Simulation summary

hexagonal BaLiSb (P6$_3$/mmc) by GW (G0W0 from HSE06) → calculated min. direct gap 1.781 eV